DFT results

Crystal, Method, Remark, "Forward barrier on the proposed reaction coordinate, measured from the reactants adsorbed apart from each other [eV]"
surface reaction AlI(ads) + H(ads) → Al(ads) + HI(ads) on Cu(111), optB88-vdW//rev-vdW-DF2, "the same calculation in rev-vdW-DF2 missed its lab check; no saddle, and the path may rise further; the top lies below the separated reactants or products", 1.76
reaction of adsorbed Al(CH3)3 with adsorbed WF6 to form adsorbed Al(CH3)3F and WF5 on W(110), RPBE//rev-vdW-DF2, "an adsorbed state has a lower form, perhaps behind a barrier; no saddle, as the path falls straight to the products; further bonds break past the saddle", 0.05
surface reaction AlCl(ads) + H(ads) → Al(ads) + HCl(ads) on Mo(321), RPBE//rev-vdW-DF2, "no saddle, and the path may rise further; the top lies below the separated reactants or products", 2.06